Compound & Space group & Theory & Remark & E$_{f}$ [eV per atom] \\
\hline
orthorhombic Sn$_{2}$HgZnCu$_{4}$Se$_{4}$Te$_{4}$ & Amm2, #38 & GGA-PBEsol & - & -0.2 \\
trigonal SrBaLi$_{2}$Sb$_{2}$ & P-3m1, #164 & r2SCAN+D3(BJ)-ATM & - & -1.2 \\
Ni2Pt2AlSi7 & Fmm2 & OFR2 & doubtful: it includes the strain energy of another functional's geometry & -0.5 \\
orthorhombic ZnCd$_{2}$Se$_{3}$ & Imm2, #44 & PET-OMAD-S (machine-learned potential) & - & -0.6 \\